First-principles data

[GW (G0W0 from PBE)] Pb2HfTiO6 [Fm-3m], +0.75% biaxial strain in the (001) plane: calculated band gap = 2.68 eV